DFT results

CsTh2(PO4)3 (C2/c, No. 15) | HSE06 hybrid DFT | optical permittivity ε_opt 3.09 | refr. index 1.76 | birefringence 0.051 | normal-incidence reflectance below the band gap 0.075 | clamped-ion polarisability 24.5 Å³ per formula unit
orthorhombic copper(II) sulfide (Cmcm, No. 63), n-type carriers | HSE06+SOC | S at carrier concentration 1e+18 cm⁻³ and T = 900 K 16 μV K⁻¹ | S at carrier concentration 1e+19 cm⁻³ and T = 900 K 16 μV K⁻¹ | S at carrier concentration 1e+20 cm⁻³ and T = 900 K 17 μV K⁻¹ | S at carrier concentration 1e+21 cm⁻³ and T = 900 K 20 μV K⁻¹